formula	space group	case	theory	E_surf [J/m2]
CdHg2Te3 (cadmium mercury telluride)	F222	(110)-oriented surface, 4.5-Å-thick slab	PBEsol	0.25